{"compound": "GaZn₂Ag₈(0 0 1) slab", "space_group": "C2/m", "system": "12.2 Å thick film", "method": "SOGGA", "workfunction [eV]": 4.2}
{"compound": "ZnAgHf", "system": "(100)-oriented slab, roughly 8 angstroms thick, using the ordered phase's crystallographic axes", "method": "DFT-PBEsol", "workfunction [eV]": 3.9}
{"compound": "AgSbSe(0 1 0) slab", "space_group": "Pnma", "system": "8.6 Å thick film", "method": "DFT-r2SCAN", "workfunction [eV]": 5.0}
{"compound": "Co₄FeGe(1 0 0) slab", "space_group": "C2/m", "system": "14.9 Å thick film", "method": "DFT-HSE06", "remark": "doubtful", "workfunction [eV]": 4.0}
{"compound": "AuYbSb(101̄0) slab", "space_group": "P6₃mc", "system": "16.1 Å thick film", "method": "SCAN+rVV10", "workfunction [eV]": 4.3}
{"compound": "ScSbSe", "system": "(110)-oriented slab, roughly 11 angstroms thick, using the ordered phase's crystallographic axes", "method": "MS-B86bl", "workfunction [eV]": 3.5}
{"compound": "Au5Ag4Ge", "space_group": "P4/mmm", "system": "(101) surface, 11.4 Å film", "method": "MS1", "workfunction [eV]": 4.6}
{"compound": "Nb₂CN(1 0 0) slab", "space_group": "Imm2", "system": "4.5 Å thick film", "method": "DFT-r2SCAN", "workfunction [eV]": 3.9}
{"compound": "Mg2RhAu", "space_group": "Fm-3m", "system": "(110) surface, 6.7 Å film", "method": "r²SCAN+SOC", "workfunction [eV]": 4.3}
{"compound": "inverse trirutile V₂WO₆(0 0 1) slab", "system": "17.2 Å thick film", "method": "DFT-PBEsol", "remark": "doubtful: the cells may differ in a second way, such as a distortion that only some of them made, so their differences needn't come from the stated change", "workfunction [eV]": 3.9}
{"compound": "Al₃Ni₂Ta(1 1 0) slab", "space_group": "P4/mmm", "system": "8.1 Å thick film", "method": "WC", "workfunction [eV]": 4.3}
{"compound": "Pt₄Rh₃Ru₂(1 0 0) slab", "space_group": "C2/m", "system": "16.4 Å thick film", "method": "DFT-r2SCAN", "workfunction [eV]": 5.0}
{"compound": "Rh₄RuHf₅(1 1 0) slab", "space_group": "P4/mmm", "system": "7.0 Å thick film", "method": "DFT-HSE06", "workfunction [eV]": 4.2}
{"compound": "Al₄NiPtRu₂(1 1 0) slab", "space_group": "P4/mmm", "system": "4.3 Å thick film", "method": "DFT-r2SCAN", "workfunction [eV]": 4.9}
{"compound": "BeCa₂N₂(1 0 0) slab", "space_group": "I4/mmm", "system": "7.0 Å thick film", "method": "DFT-HSE06", "workfunction [eV]": 2.7}
{"compound": "Al₃Pt(1 0 0) slab", "space_group": "Pnma", "system": "3.4 Å thick film", "method": "AM05", "workfunction [eV]": 4.4}